Simulation summary

MoVC (molybdenum vanadium carbide) (space group P3m1) was studied in PBEsol, where its formation energy equals -0.38 eV/atom.

zinc-blende BP (space group F-43m) was studied in r2SCAN, where its formation energy equals -0.49 eV/atom. Measurements on it find a formation enthalpy of -27.6 kcal/mol, or -0.598 eV/atom (cubic, 298 K).

Within PET-OMAD-S (machine-learned potential), ordered In0.5Ga0.5P0.5As0.5 (space group R3m) is found to have a formation energy of -0.26 eV/atom.

Within PBEsol, Sr3SnTe4 (space group Pm-3m) is found to have a formation energy of -1.34 eV/atom.

intermetallic TiRhNiAl (space group P4mm) was studied in MACE-MPA-0 (machine-learned potential), where its formation energy equals -0.74 eV/atom.

Within PBE, GaAlBP3 (space group P3m1) is found to have a formation energy of -0.24 eV/atom.

SnP3 (tin phosphide) (space group R-3m) was studied in PET-OMAD-S (machine-learned potential), where its formation energy equals -0.06 eV/atom.

Within r2SCAN, intermetallic Ta2WRu (space group P4/mmm) is found to have a formation energy of -0.32 eV/atom.

magnesite (MgCO3) was studied in r2SCAN (remark: doubtful: it includes the strain energy of another functional's geometry), where its formation energy equals -2.25 eV/atom. Measurements on it find a formation enthalpy of -1095.8 kJ/mol (magnesite, 298.15 K).

Within PBE, GaB3P4 (space group P-43m) is found to have a formation energy of -0.19 eV/atom.

Within PBEsol, TiNbC (space group R3m) is found to have a formation energy of -0.61 eV/atom.

Within AM05, intermetallic Sc3PtAu2 (space group P-3m1) is found to have a formation energy of -0.95 eV/atom.